Within TPSS, In2Sc5N7 (C2/m) (remark: doubtful: it includes the strain energy of another functional's geometry) is found to have a ΔE_f of -1.35 eV atom⁻¹.